Computed values

Y2CdO2Cl4 [P2_1/m, #11]; r2SCAN; crystal density: 3.85 g/cc; E_compound − E_competing phases: 32 meV per atom; cohesive energy per atom: 4.96 eV atom⁻¹
Li5Fe2O8 [P2]; r2SCAN+U; crystal density: 3.48 g/cc; E_compound − E_competing phases: 125 meV per atom